Computed values

Within r2SCAN, a N interstitial in cubic TiRu (Pm-3m, No. 221) (in equilibrium with N2 at 1 bar, compound phases excluded) (remark: not checked against measurements) is found to have a log10 of the solubility in N atoms per host atom (400 °C) of -2.7 and a log10 of the solubility in N atoms per host atom (800 °C) of -3.2.

Interstitial N in Au (Fm-3m) (under 1 bar of N2, if no compound forms) was studied in r2SCAN+rVV10 on rescaled r2SCAN geometries (remark: the same calculation in r2SCAN missed its lab check on heats of solution), where its log10 of the solubility in N atoms per host atom (100 °C) equals -55.1, its log10 of the solubility in N atoms per host atom (400 °C) equals -32.4 and its log10 of the solubility in N atoms per host atom (800 °C) equals -21.8.

Within PBEsol on rescaled r2SCAN geometries, a N interstitial in hexagonal Re (P63/mmc, No. 194) (in equilibrium with N2 at 1 bar, compound phases excluded) (remark: the same calculation in r2SCAN missed its lab check on heats of solution) is found to have a log10 of the solubility in N atoms per host atom (100 °C) of -4.6, a log10 of the solubility in N atoms per host atom (400 °C) of -4.6 and a log10 of the solubility in N atoms per host atom (800 °C) of -4.5.